the copper indium iodide CuInI4 (No. 82) was studied in DFT (PBEsol), where its Debye temperature derived from elastic moduli equals 109.1 K.
the Hf-Cu compound Hf3Cu2 (No. 139) (at p = 4 GPa) was studied in hybrid DFT (HSE06) (remark: without LO-TO splitting), where its highest phonon wavenumber at q = 0 (without LO–TO splitting) equals 189 cm-1.
SnGe4SSe4 (R3m) was studied in DFT (r2SCAN) (remark: doubtful: it relaxed to a cell whose proportions differ from the given one's by over 8%), where its mean atomic volume equals 24 Å^3/atom.
TaHf2C2N (No. 107) was studied in HISS+SOC, where its theoretical electronic band gap equals 0.0 eV.